Simulation summary

r2SCAN with half a core hole gives an O atom (neighbours Ga at 1.83 Å (which has 4 O), Ga at 1.84 Å (4 O), Zn at 2.02 Å (4 O)) in amorphous ternary oxide containing gallium and zinc in a mole ratio of 2 to 1 (defect-free, quenched sample 7, 1 eV broadening, energy scale calibrated to ZnO's measured peak) (remark: such values missed their lab check; a learned potential made the glass) an E_onset (O K-edge, σ = 0.25 Mb) of 532.84 eV, an O K-edge XAS intensity-weighted average energy (IWAE, 528–548 eV) of 539.10 eV and a photon energy at the only peak of the oxygen K-edge X-ray absorption spectrum of 536.1 eV.
binary-encounter-Bethe (BEB) theory on G0W0 levels//ωB97X-D3(BJ) predicts that gaseous SiMe(NHMe) (name: methyl(methylamido)silicon) (remark: not checked against measurements) has a Maxwell-averaged electron ionisation rate coefficient ⟨σv⟩ at T_e = 2 eV of 6.4e-16 m³/s, a Maxwell-averaged electron ionisation rate coefficient ⟨σv⟩ at T_e = 3 eV of 4.1e-15 m³/s, a Maxwell-averaged electron ionisation rate coefficient ⟨σv⟩ at T_e = 5 eV of 2.2e-14 m³/s and a Maxwell-averaged electron ionisation rate coefficient ⟨σv⟩ at T_e = 10 eV of 1e-13 m³/s.
CCSD(T)//ωB97X-D3(BJ) predicts that gaseous SbH(iPr)2 (name: hydridodiisopropylantimony) (remark: not checked against measurements) has a vertical IP of 8.28 eV and an adiabatic ionisation energy of 7.83 eV.
r2SCAN-D4/SMD//B3LYP-D4 predicts that Ge-O bond breaking by HF(aq) plus H3O⁺(aq) in GeO modeled as a Ge(OH)-OGeOH cluster (3 further explicit waters, etchant at 1 mol/L, its parts already together, associative path) (remark: this method missed its lab check; no saddle was found, so a constrained structure stands in for it) has a Gibbs free energy change at 25 °C from the separated reactants to transition state 1 (Ge-O bond-forming step) of 19.5 kJ/mol.
r2SCAN ΔSCF on r2SCAN+rVV10 geometries predicts that a surface Ru atom (bonded to 9 Ru, and to N of the adsorbate; 0.1 Å above the adsorbate-free surface's top heavy atom) beside intact adsorbed (3-aminopropyl)triethoxysilane on bare Ru(0001) (coverage 0.63 per nm²) (remark: its lab check passed, but had no case like this) has a BE(Ru 3d5/2) relative to the Fermi edge with single-line experimental calibration of 279.80 eV, a Ru 3d5/2 core-level shift with respect to the substrate line of -0.19 eV, a Ru 3d5/2 XPS shift due to initial-state effects, measured from the substrate's own peak of -0.15 eV and a final-state component of the Ru 3d5/2 CLS (referenced to the substrate line) of -0.04 eV.
DFT (r2SCAN) predicts that Al at a Hf site in the (-111) twin boundary of the monoclinic HfO2 polymorph (substituting on the most compressed Hf site, charge -1, one solute atom per 1.32 nm²) (remark: not checked against measurements; no finite-size charge correction; the two grains differ in potential) has a solute segregation energy, referenced to a substitutional site in bulk HfO2 (negative values favour segregation) of -0.04 eV.
r2SCAN + Kubo-Greenwood on PBEsol geometries predicts that randomly distributed B interstitials in AlRu (Pm-3m, cubic) (11.8 per 100 lattice sites, atoms at rest, averaged over directions) (remark: not checked against measurements) has a residual electrical resistivity of 41.4 micro-ohm cm and a concentration-normalised residual resistivity of the defects of 3.5 μΩ cm per % of sites.
LDA on PBEsol geometries gives copper atoms randomly occupying rhodium lattice sites in Rh (Fm-3m, cubic) (12.0 per 100 lattice sites) a DOS at E_F of 1.3 states/(eV atom).
r2SCAN+rVV10 predicts that the reaction La* + 3 Cl* + 3 iPrOH(g) → La vacancy + La(OiPr)3(g) + 3 HCl(g) at a top La atom (originally bonded to 8 Cl) on LaCl3(10-10) (1.96 nm² cell) (remark: this method missed its lab check on which materials etch) has an overall reaction energy per removed atom of 6.72 eV.
HSE06-D3(BJ)//r2SCAN+rVV10 predicts that the reaction C2H2(g) → C2H2* (addition to dangling bonds; one C atom bonds to each site) at the two atoms of one dimer (bare Si and bare Si) on (001)-oriented Si with an otherwise Cl-saturated 2×1 surface reconstruction (2.36 nm² cell) (remark: its k-points omit Γ, so the gap may be too wide) has a calculated electronic gap of the thin slab model with its surface states prior to the reaction step of 1.56 eV, a top of the slab's occupied states referenced to vacuum before the step of -6.32 eV, a position of the initial slab's lowest empty electronic state relative to E_vac of -4.76 eV, a calculated thin-slab band gap including surface states at the transition state of 1.83 eV and a calculated band gap of the thin slab with adsorbed products (surface states included) of 2.30 eV.
RPBE predicts that Au self-diffusion along the Σ5 (210)[001] symmetric tilt boundary in fcc Au (remark: the same calculation in r2SCAN missed its lab check) has a sum of migration energy along [001] and any defect formation energy of 0.43 eV and a sum of migration energy along [1-20] and any defect formation energy of 0.44 eV.
ωB97X-D3(BJ) gives the transition state of the gas-phase abstraction YCl3 + SiCl3 → YCl2 + SiCl4 (doublet path) a breaking Y–Cl bond length of 2.68 Å, a MBO of the breaking Y–Cl bond of 0.47, an incipient Si–Cl bond distance of 2.30 Å and a MBO of the forming Si–Cl bond of 0.73.